Calculated properties

When Y2PdAl8 (P4/mmm) is calculated with r2SCAN, the mean Bader effective charge Q_B of Y is 1.28 e, the mean Bader effective charge Q_B of Pd is -3.78 e and the mean Bader effective charge Q_B of Al is 0.15 e. When cementite-type Cr3C is calculated with r2SCAN, the d ln M/d ln V is 9.95 and the B is 184 GPa.